Computed values

Ca2Au2Bi in P4/mbm was studied in r²SCAN+rVV10, where its interband ε_2 at 3 eV equals 9.3 and its interband ε_2 at 5 eV equals 4.4.
PrMgSn in I4/mmm was studied in r2SCAN, where its avg. Im ε_inter for λ from 800 to 2500 nm equals 21.
TiTaNb2Mo in P2_1/m was studied in r2SCAN, where its V_zz at the Ti nucleus equals -1.24 ×10²¹ V/m², its quadrupole asymmetry parameter for titanium equals 0.93, its magnitude of C_Q(Ti) equals 7.38 MHz, its highest nuclear quadrupole resonance frequency of titanium equals 1.43 MHz, its V_zz at the Ta nucleus equals -3.14 ×10²¹ V/m² and its quadrupole asymmetry parameter for tantalum equals 0.07.
Ca3Si2P4 in P2_1/c was studied in r2SCAN, where its Si 3p electron count per atom (filled states) equals 2.5, its P 3p electron count per atom (filled states) equals 4.4 and its barycentre of the filled part of the P 3p band referenced to the valence band edge E_v equals -2.21 eV.